At the r2SCAN level, a Zn atom (bonded to 4 O at 1.97 to 2.05 Å) in amorphous In-Ga-Zn oxide (In:Ga:Zn = 2:1:3) (defect-free, quenched sample 5) (remark: such values missed their lab check; a learned potential made the glass) shows a C_Q(⁶⁷Zn) of -10.6 MHz and an EFG asymmetry parameter η of 0.32.
At the HSE06 on r2SCAN geometries level, an In atom (bonded to 5 O; 2.50 Å from the defect) at interstitial H (charge -1; as a hydroxyl; nearest metals Zn at 2.4 Å, In at 2.5 Å, In at 2.5 Å, Ga at 2.7 Å and Ga at 2.7 Å) in a-In–Ga–Zn–O with cation ratio In:Ga:Zn = 2:3:1 (remark: such values missed their lab check, which had only other elements; a learned potential made the glass; metals trap two of the electrons, and in HSE06 such forms are almost never as stable as charge +1) shows an indium-115 quadrupolar coupling C_Q of 138 MHz.
At the r2SCAN level, an O atom (bonded to 1 Ga and 2 Zn; 3.30 Å from the defect) at an O vacancy (charge +2; the missing O was bonded to 4 Zn; nearest metals Zn at 2.2 Å, Zn at 2.6 Å, Zn at 2.8 Å, Ga at 3.1 Å and Zn at 3.3 Å) in a-Ga-Zn-O (cation ratio Ga:Zn = 1:2) (remark: such values missed their lab check; a learned potential made the glass; includes a lasting rearrangement of the glass) shows an electric quadrupole coupling constant C_Q of the O-17 nucleus of 4.33 MHz and an EFG asymmetry parameter η of 0.34.
According to r2SCAN with a full core hole, an O atom (neighbours Zn at 1.93 Å (which has 4 O), In at 2.11 Å (6 O), In at 2.15 Å (5 O), In at 2.53 Å (4 O); 3.1 Å from the defect) at an O vacancy (charge 0; the missing O was bonded to 4 In; nearest metals In at 1.8 Å, In at 2.1 Å, In at 2.2 Å, In at 2.8 Å and In at 3.5 Å) in amorphous In-Ga-Zn oxide (In:Ga:Zn = 4:1:1) (1 eV broadening, energy scale calibrated to ZnO's measured peak) (remark: such values missed their lab check; a learned potential made the glass; includes a lasting rearrangement of the glass) has an O K-edge absorption onset at a cross section of 0.25 Mb of 531.18 eV, a spectral centroid E_c of the oxygen K-edge absorption in the range 528 to 548 eV of 538.15 eV, an O K-edge NEXAFS peak position (1st of 4) of 532.9 eV, an O K-edge XAS peak position (peak 2 of 4) of 535.6 eV, an energy position of peak 3 of 4 in the O K-edge absorption spectrum of 538.8 eV and a 4th peak energy in O K-XANES (of 4 peaks) of 544.9 eV.
According to LAK on r2SCAN geometries, Si3Ge (P-4m2) with Bi on 0.521% of the Si sites (1.9×10²⁰ cm⁻³) (ordered alloy, periodic array of neutral dopants, site beside 2 Si and 2 Ge, at the undoped r2SCAN lattice, site symmetry mm2, no spin-orbit coupling) (remark: not checked against measurements; another form is close in energy, and other methods may prefer it) has a free electrons per dopant of 1.
At the rev-vdW-DF2 level, the elementary step Rh(acac)(CO)2(ads) → Rh(CO)2(ads) + acac(ads) on NH-precovered Rh(211) (7.9 NH/nm²) (1.78 nm² cell, acac: acetylacetonate) (remark: DFT didn't follow the whole path) shows a breaking Rh-O bond distance at the TS of 3.22 Å, an absolute value of the transition-state imaginary frequency, frozen slab of 44 1/cm, a transition-state net Bader charge of the adsorbate of -0.93 e and a ZPE(TS) − ZPE(reactant state) of -0.06 eV.
According to r2SCAN, C on O's site near the interface of amorphous Al2O3 on amorphous InGaZnO4 (0.1 Å into the amorphous InGaZnO4 from interface 2) (remark: one site in one model; a metastable level in HSE06; the glass itself may hold the carrier; the same calculation in HSE06 missed its lab check) has a +1/0 CTL referenced to the VBM of amorphous InGaZnO4 of 1.32 eV.
According to r2SCAN on HSE06 geometries, F in an interstitial position complexed with Si-site Al in 4H-SiC (P6_3mc) (4H polytype, charge -1, spin 1/2, on the hexagonal site of Si, about C1 symmetry, nucleus: C with 3 Si at 1.83 to 1.90 Å, with the most spin) (remark: this charge is never the stable one; in a test radical the isotropic part was over 25% off the all-electron value) has a carbon-13 contact hyperfine coupling of 104 MHz and a dipolar part of the ¹³C hyperfine interaction, (A∥ − A_iso)/2 of 58.3 MHz.
According to optB88-vdW//rev-vdW-DF2, Mo(PhEt)2 adsorbed on Mo(321) precovered with 7.8 O per nm² (1.67 nm² cell, PhEt: ethylbenzene) (remark: the same calculation in rev-vdW-DF2 missed its lab check on clean surfaces; a pose with a barely broken bond is lower; an adsorbate's ring lies on the surface, and has nearly left its metal; an adsorbed state may be short-lived; it binds differently on the clean surface) has an adsorption energy relative to that on the clean surface (positive = destabilized) of 3.13 eV.
According to optB88-vdW on rev-vdW-DF2 geometries, an ordered monolayer of the phosphonic acid C6H2F5O3P (R-PO(OH)2 → RPO3H* + ½ H2, R = pentafluorophenyl) on clean Ta(110) (Γ = 3.72 molecules nm⁻², 2/cell) (remark: not checked against measurements) has a grafting energy per molecule from the vapour onto the ungrafted surface (favourable when negative) of -3.64 eV.
At the r2SCAN+rVV10 level, one Si atom on free-standing monolayer h-BN with a single B vacancy whose 3 rim atoms are replaced by O (remark: bonds of the sheet break open; the atom probably desorbs more easily than it passes) shows a zero-point vibrational correction to the crossing barrier from the adsorbed minimum of 0.00 eV.
At the r2SCAN+rVV10 level, the etch step CCl4(g) → CCl3 (near the surface, with no covalent bond to it) + Cl (on 2 Zr), where the CCl3 is held as a cation (CCl4 breaking its C-Cl bond) on ZrO2(001) (monoclinic phase, bare surface) (surface unit cell of 1.07 nm²) (remark: the saddle may be that of another motion; the surface is metastable, as it has a lower form) shows an atomic charge of the reacting Zr atom at the transition state from Bader analysis of 2.63 e, an atomic charge of the reacting O atom at the transition state from Bader analysis of -1.25 e, an atomic charge of the reacting C atom at the transition state from Bader analysis of 0.48 e and an atomic charge of the reacting Cl atom at the transition state from Bader analysis of -0.66 e.
At the DD-PBE0 on HSE06 geometries level, Sn on Hf's site next to interstitial Cu in monoclinic HfO2 (P21/c) (charge 0, spin 1/2, about C1 symmetry, nucleus: Cu with 3 O at 1.97 to 2.03 Å, 1 Sn at 2.45 Å and 2 Hf at 2.75 Å, part of the defect, 2.45 Å from the atom with the most spin) (remark: transition-metal guests' couplings missed their lab check; this charge is never the stable one; the orbital term is left out, and may be large) shows a ⁶³Cu anisotropic hyperfine constant b (A∥ = a + 2b) of 32.9 MHz.
According to ωB97M-V/SMD//B3LYP-D4, aqueous-phase scission of the Si-N linkage of the cluster Si(NHSiH3)(NH2)2-NHSiH3 (model for Si3N4) by HO2⁻, keeping the anion's O-O bond unbroken (extra explicit waters: 3, etchant: 1 M, mechanism: associative, path: alternative to the lowest found) (remark: this method missed its lab check; ωB97M-V's Si-N barriers are far below those from measured etch rates) has a Gibbs free energy barrier at 25 °C (largest rise from the reactants or any preceding minimum) of 62.0 kJ/mol.
According to B3LYP-D4/C-PCM, the intermediate in the aqueous cleavage of the In-O bond of In(OH)2(H2O)-OZn(OH)(H2O)2 (a cluster model of an oxide of In, Ga, Zn or Sn, such as IGZO or ITO) by HCl (3 further explicit waters, etchant at 1 mol/L, its parts already together, a path on which the metal first binds the new group; at this point: with the bond whole and a new group other than water on the metal) has an In(central)–O(leaving) bond length of 2.195 Å, an In–Cl bond distance (new bond) of 2.495 Å and a ∠(new ligand–central atom–leaving group) of 170 deg.
At the PBEsol ΔSCF on r2SCAN+rVV10 geometries level, an F atom (in CF2; bonded to C; one of 2 alike) of reacted CF3 (split into CF2 (on Ta) and F (on Ta)) on clean cubic TaN(100) in a distorted geometry (0.65 nm⁻² coverage) (remark: its lab check passed, but had no case like this; the thin slab distorts; the surface is metastable, as it has a lower form; the slab is probably too thin, so it may be 0.4 eV off; other products may be lower) shows an E_B(F 1s) (E_F = 0, calibrated to one experimental line) of 685.42 eV.
At the HSE06 level, O at an interstitial site near the interface between (11-20)-oriented 4H-SiC and its SiO2 overlayer (0.0 Å deep in the amorphous SiO2 measured from interface #1, number of Si bonds 3 for charge +2 e and 2 for charge -2 e) (remark: one site in one model; the defect moves or rebonds away from this site; this method missed its lab check) shows a position of the 0/-2 charge transition level relative to the valence-band maximum of 4H-SiC of 2.73 eV, an E_CBM − ε(0/-2) in 4H-SiC of 0.40 eV, a 0/-2 CTL referenced to the VBM of amorphous SiO2 of 5.14 eV and a trap level (0/-2) below E_C of a-SiO2 of 2.33 eV.
According to optB88-vdW//rev-vdW-DF2, CO(ads) on NiSi2(111) with Si termination and a precoverage of 15.6 Si/nm² (1.15 nm² surface supercell) (remark: the same calculation in rev-vdW-DF2 missed its lab check on clean surfaces) has an E_ad (negative = bound) of -0.14 eV.
At the r2SCAN+rVV10 level, the restructured bare (0001) surface of β-Si3N4 following adsorption of 18.7 hydrogen atoms per square nanometer (surface unit cell of 1.50 nm²) (remark: a rebuilt layer, which a real surface needn't reach; from a provisional projection) shows a mean ICOHP for H-Si pairs where the added H binds to 1 Si of -6.27 eV and an avg. H-Si bond order from ICOBI, added H on 1 Si of 0.88.
According to r2SCAN, an In atom (bonded to 5 O at 2.07 to 2.33 Å) in a-In-Ga-O (cation ratio In:Ga = 2:1) (quenched structure 8, no defects) (remark: such values missed their lab check, which had only other elements; a learned potential made the glass) has an indium-115 quadrupolar coupling C_Q of 378 MHz and an EFG asymmetry parameter η of 0.78.
At the r2SCAN+rVV10 with HSE06 band edges level, Bi-site Pb in Bi1 Sb1 Te3 (P2/m) (ordered alloy) (remark: this method missed its lab check) shows a highest stable charge q of 0.00 e and a lower end of the stable charge-state range of -1 e.
At the optB86b-vdW level, a single sheet of AlTe in the GaSe structure type on a polar single sheet of In2S3 in the α-In2Se3 structure type (polarization away from AlTe (GaSe prototype), AlTe on the sixfold surface of the polar layer, 1×1 on 1×1 supercells, polar layer strained to fit) (remark: not checked against measurements; rough, as the gap is nearly or fully closed) shows an E_VBM − E_vac (top side) of -5.336 eV and an E_CBM − E_vac (top side) of -5.298 eV.
At the BEEF-vdW + harmonic transition-state theory on rescaled rev-vdW-DF2 geometries and vibrations level, inward hopping of O at the Si termination of PtSi(011) (with b < a < c, O loading of 1.3 atoms/nm², from the most stable site in the first 2.37 Å beneath the surface to the most stable site 2.37–4.73 Å beneath it) (remark: not checked against measurements; metastable, as a structure with a displaced host atom lies lower) shows a log₁₀(k/s⁻¹) at 200 °C of -1.2, a log₁₀(k/s⁻¹) at 300 °C of 1.3 and a log₁₀(k/s⁻¹) at 400 °C of 3.0.
At the PBEsol level, zinc blende GaN co-doped with 4.17% Be and 4.17% Sn on the cation sites (zero external stress, random alloy modelled by one Ga44Be2Sn2N48 SQS) (remark: not checked against measurements) shows a relative energy with respect to the wurtzite phase of 18.5 meV per formula unit.
According to PBEsol, the Σ9 (221) symmetric tilt boundary about [1-10] in fcc Al, with Bi on an Al site (80-site bicrystal (narrowest width 5.6 Å, GBs 14 Å apart) with one Bi per 0.48 nm² of GB, stretched normal to the GB plane at 0 K with the lateral cell vectors frozen) (remark: not checked against measurements; a rearranged structure's, as it gave way in part first, so it may depend much on the loading steps; usually a few % past an instability) has an ideal tensile strength σ_max (peak normal stress) of 8.3 GPa.
At the r2SCAN level, an N vacancy with added O near the interface of Si3N4 on the polar faces of Al0.25Ga0.75N (1.2 Å into the amorphous Si3N4 from interface 1, the metal face, (0001), of Al0.25Ga0.75N against Si3N4) (remark: one site in one model; shallow levels aren't counted) shows a lowest-energy charge state over the entire Al0.25Ga0.75N bandgap of 1 e.
According to optB88-vdW//rev-vdW-DF2, the reaction AlH(CH3)2* → Al(CH3)2* + H* on Al/Sc-terminated Al3Sc(111) precovered with 2.5 acac per nm² (2.03 nm² cell, acac: acetylacetonate) (remark: this method puts whole depositions too far uphill) has a reaction energy with each species adsorbed separately of -0.74 eV.
At the ωB97X-D3(BJ) level, the activated complex in the gas-phase protolytic reaction between Ga(CH3)F2 and HF that yields GaF3 and CH4 (along the singlet reaction coordinate) shows a forming H–C bond length of 1.42 Å and a Mayer's bond order for the nascent hydrogen-carbon bond of 0.42.
At the PBE0-D3(BJ)//ωB97X-D3(BJ) level, the product complex of the gas-phase protolysis Ru(Me-amd)2(CO)2 + CH3OH → Ru(Me-amd)(CH3O)(CO)2 + HMe-amd (singlet; HMe-amd: N,N'-dimethylacetamidine, Me-amd: N,N'-dimethylacetamidinate) (remark: not checked against measurements) shows a ΔH(298 K) relative to separated reactants of -48.5 kJ/mol.
At the PBEsol level, an adsorbed Pt 4-mer on clean rutile-type TiO2(110) (lowest-energy isomer identified, without surface reaction) (remark: the same calculation in r2SCAN+rVV10 missed its lab check; depends on the slab's thickness) shows an island binding energy per atom with respect to well-separated adatoms (> 0 if bound) of 1.66 eV, an E_detach (one atom to an isolated adatom) of 2.30 eV, an E_f/atom, referenced to the bulk metal of 2.04 eV and a fragmentation energy into adsorbed clusters of 2 and 2 atoms of 3.27 eV.
According to harmonic transition-state theory on RPBE//rev-vdW-DF2, H2(a) → 2 H(a) over Ir(111) predosed with I to 5.8 atoms/nm² (1.03 nm² surface supercell) (remark: an adsorbed state may be short-lived; only a state on top of the layer, and a chemisorbed one may have been missed; no saddle, as the path falls straight to the products) has a base-10 logarithm of the forward reaction rate constant in s⁻¹ at 200 °C of 9.5, a base-10 logarithm of the forward reaction rate constant in s⁻¹ at 300 °C of 9.7 and a base-10 logarithm of the forward reaction rate constant in s⁻¹ at 400 °C of 9.8.
According to HSE06, a near-interface Si vacancy in SiO2/Si(111) (8.0 Å from interface 1 into the Si, bonded to 4 Si atoms) (remark: one site in one model) has a net spin moment of the cell at charge +1 of 1 μ_B, a closest Si–Si distance across the vacancy at charge +1 of 2.92 Å and a largest atomic Hirshfeld spin population, on Si, charge state +1 of 0.45 μ_B.